First-principles data

Ba₂PbTiO₆ (No. 25), uniaxial strain ε = -3.6% along [100] / PET-OMAD-S (machine-learned potential) / energy relative to the unstrained structure 9.789 meV/atom / uniaxial stress σ (positive in tension) -5.145 GPa
Zr2GeSiO8 (I-4), -3% biaxial strain in the (001) plane, other dimensions held / GGA-PBE / energy relative to the unstrained structure 35.28 meV/atom / average of the two in-plane principal stresses (tension taken as positive) -19.27 GPa
zinc-blende AlAs (F-43m), -4.5% biaxial strain in the (110) plane, other dimensions held / GGA-PBEsol / energy relative to the unstrained structure 55.58 meV/atom / average of the two in-plane principal stresses (tension taken as positive) -9.327 GPa
GeBiSbS₄, 2D slab, +2% equibiaxial in-plane strain / DFT-LDA / energy relative to the unstrained structure 6.562 meV/atom / mean normal membrane stress (tension positive) 2.745 N/m